TmWO4Cl in P-1, (110) surface, ending in O over Cl and W by r2SCAN meta-GGA (remark: 4f levels left out) -> calculated gap at face 3.69 eV
GaS in R-3m by r2SCAN+rVV10 -> exfoliation energy 15.4 meV/Å², exfoliation energy 43 meV/atom, layer ionisation energy 6.45 eV, layer electron affinity 3.48 eV
MgCd3Te4 in P-43m, V_Te by HSE06 hybrid DFT (remark: further charges may be stable) -> transition level above valence band (+2/0) 1.19 eV, transition level below conduction band (+2/0) 0.80 eV, transition level above valence band (0/-2) 1.94 eV, transition level below conduction band (0/-2) 0.06 eV
MgHgSe2 in P3m1, V_Se, site 1a at 0 0 0.63 by HSE06 hybrid DFT -> transition level above valence band (+2/0) 0.90 eV, transition level below conduction band (+2/0) 0.25 eV